First-principles data

Hf₂Cu₂RbCsN₄ (I-42m, #121) | PET-OMAD-S (machine-learned potential) | volume per atom: 18 Å³/atom